| compound | space group | theory | remark | result |
|---|---|---|---|---|
| tetragonal Rh2FeTi3 | P4/mmm | DFT-PBEsol | - | B0 209 GPa |
| Ba3MnN3 | P63/m | r²SCAN+rVV10 | doubtful: the cells may be in different spin or electronic states, so their differences needn't come from the stated change | density of states N(E) averaged over approximately EF ± 0.4 eV 0.394 states/eV per atom; spin polarisation near the Fermi level 53.60 %; largest atomic spin magnetic moment 1.199 μ_B |